Simulation summary

trigonal Sn₄TeS₇ (P3m1); rVV10; formation energy per atom: -0.42 eV/atom